First-principles data

compound, system, functional, remark, result
polar orthorhombic HfO2 (space group 29) with cation-site Be at 3.12% and compensating O vacancies on 1.56% of the O sublattice, "Hf31BeO63 SQS supercell, one configuration, matched to the polar phase's (111) plane at +2% biaxial strain, own lowest-energy orientation", r2SCAN+rVV10, -, "cell volume divided by the number of cation sites 33.87 Å^3; σ∥ (mean in-plane stress, tensile positive) 5.5 GPa"
wurtzite AlN with Sr on 4.17% of the cation sites and Hf on 4.17% of the cation sites, "stress-free, one quasi-random Al44Sr2Hf2N48 cell, lowest unconstrained path found for polarization reversal in 48 formula units", r2SCAN+rVV10, -, VTS per cation 22.12 Å^3; (c/a)_TS 1.604; theoretical band-gap energy (at the transition state) 3.33 eV
"zinc-blende-type AlN alloyed with Ga and La at cation fractions of 12.5% and 12.5%, respectively", "0 GPa, Al36Ga6La6N48 quasirandom supercell, single configuration", r2SCAN+rVV10, -, cell volume divided by the number of cation sites 23.15 Å^3
"P42/nmc-phase ZrO2 whose cation sites are 6.25% Ca and whose O sites are 3.12% vacant, the vacancies compensating the dopant", "Zr30Ca2O62 SQS supercell, one configuration, matched to the polar phase's (001) plane at 0% biaxial strain, own lowest-energy orientation", r2SCAN+rVV10, "the tetragonal cell is distorted, and is tetragonal only on average", "cell volume divided by the number of cation sites 34.13 Å^3; σ∥ (mean in-plane stress, tensile positive) 2.9 GPa"
polar orthorhombic (Pca21) Hf0.5Zr0.5O2 with Ba on 3.12% of the cation sites and compensating vacancies on 1.56% of the O sites, "(001) film at -1% biaxial strain, one quasi-random Zr16Hf15BaO63 cell, uniform polarization reversal with the polar and spacer layers swapping roles", r2SCAN+rVV10, -, VTS per cation 33.45 Å^3; theoretical band-gap energy (at the transition state) 4.33 eV
"GaN (wurtzite), Li content 12.5% and Zr content 25% of cation sites", "unstressed, one Ga30Zr12Li6N48 SQS, uniform polarity inversion across the flat-layer hexagonal state", r2SCAN+rVV10, -, VTS per cation 23.79 Å^3; (c/a)_TS 1.333; theoretical band-gap energy (at the transition state) 1.80 eV
"AlN:Mg (layered hexagonal, planarity enforced, Mg = 12.5% of cations, compensating V_N = 4.17% of N sites)", "0 GPa, Al42Mg6N46 quasirandom supercell, single configuration", r2SCAN+rVV10, -, cell volume divided by the number of cation sites 19.96 Å^3; c/a 1.245
wurtzite GaN with Ca on 16.7% of the cation sites and Zr on 16.7% of the cation sites, "(0001) film at 0% biaxial strain, one quasi-random Ga32Ca8Zr8N48 cell, uniform polarization reversal through the layered hexagonal structure", r2SCAN+rVV10, -, VTS per cation 24.54 Å^3; (c/a)_TS 1.500; theoretical band-gap energy (at the transition state) 1.83 eV
cation-deficient rocksalt ZnO with 8.33% Ga and 4.17% compensating vacancies on the cation sublattice, "0 GPa, Zn42Ga4O48 quasirandom supercell, single configuration", r2SCAN+rVV10, -, cell volume divided by the number of cation sites 19.11 Å^3
planar-constrained hexagonal h-GaN with 25% of the cations replaced by Be and 25% by Si, "0 GPa, Ga24Be12Si12N48 quasirandom supercell, single configuration", r2SCAN+rVV10, -, cell volume divided by the number of cation sites 19.83 Å^3; c/a 1.523
polar orthorhombic (Pca21) HfO2 with Al on 3.12% of the cation sites and H on 1.56% of the anion sites, "stress-free, one quasi-random Hf31AlO63H cell", r2SCAN+rVV10, -, cell volume divided by the number of cation sites 32.88 Å^3; mean polar displacement of the anions from their fluorite sites 0.275 Å
wurtzite ZnO with Mn on 25% of the cation sites, "stress-free, one quasi-random Zn36Mn12O48 cell", r2SCAN+rVV10, an electronic state is unsure, "cell volume divided by the number of cation sites 24.12 Å^3; c/a 1.607; internal parameter u averaged over the cell 0.3803; total spin moment of the supercell, FM-initialized 60 Bohr magnetons"